Computed values

crystal & space group & case & method & result \\
\hline
GeSSe & P3m1 & - & PET-MAD-S 1.6+D3(BJ) (machine-learned potential) & volume 21 Å³ per atom \\
FePdAs2Se2 & P21 & +4.5% shear, axes [100] and [010] & DFT (PBEsol) & mean distance to the nearest neighbour 2.349 Å; shortest distance from Se to its first shell of neighbours 2.319 Å; longest distance from Se to its first shell of neighbours 2.584 Å \\